Calculated properties

Crystal	Case	Theory	Net spin on all the Hg atoms [electrons]	Net spin on all the N atoms [electrons]	Net spin on all the Si atoms [electrons]
beta-trisilicon tetranitride	mercury-on-silicon substitution, -1 charge state, S = 1/2, symmetry close to Cs	DD-PBE0 on HSE06 geometries	0.15	0.83	0.02